DFT results

Q: What does DFT-LDA give for SnGeBi2Te5 (space group R3m) (-1.5% isotropic strain within the (0001) plane)?
A: The E_strained − E_unstrained is 3.549 meV atom⁻¹ and the direction-averaged in-plane stress σip (positive for tension) is -1.196 GPa.

Task: estimate the PET-OMat-S (machine-learned potential) result for 3C-carborundum (space group F-43m) ((111) in-plane biaxial strain of +2%, no out-of-plane cell relaxation).
Answer: E_strained − E_unstrained 14.21 meV atom⁻¹ and direction-averaged in-plane stress σip (positive for tension) 10.35 GPa

Task: estimate the MACE-MPA-0 (machine-learned potential) result for rock-salt indium mononitride (space group Fm-3m) (+1.5% isotropic strain within the (001) plane).
Answer: E_strained − E_unstrained 4.883 meV atom⁻¹ and direction-averaged in-plane stress σip (positive for tension) 3.883 GPa

Q: What does GGA-PBEsol give for galena (lead monosulfide) (+3.6% [111] uniaxial strain, lateral dimensions fixed)?
A: The E_strained − E_unstrained is 8.577 meV atom⁻¹ and the σ_uniaxial (tensile > 0) is 3.014 GPa.

Task: estimate the MACE-MPA-0 (machine-learned potential) result for Cu2SSe (space group P3m1) (+0.75% strain applied along the [0001] axis).
Answer: E_strained − E_unstrained 0.353 meV atom⁻¹ and σ_uniaxial (tensile > 0) 0.804 GPa

Task: estimate the GGA-PBE result for ilmenite-type zinc metagermanate (space group R-3) (+1% strain applied along the [1-100] axis).
Answer: E_strained − E_unstrained 0.610 meV atom⁻¹ and σ_uniaxial (tensile > 0) 2.005 GPa

Q: What does PET-OMat-S (machine-learned potential) give for pyrite-type PtP2 (space group Pa-3) (+3% biaxial strain in the (001) plane)?
A: The E_strained − E_unstrained is 33.34 meV atom⁻¹ and the direction-averaged in-plane stress σip (positive for tension) is 10.53 GPa.

Q: What does MACE-MPA-0 (machine-learned potential) give for NbTaLi2O6 (space group C2) (-3% isotropic strain within the (001) plane)?
A: The E_strained − E_unstrained is 16.83 meV atom⁻¹ and the direction-averaged in-plane stress σip (positive for tension) is -7.475 GPa.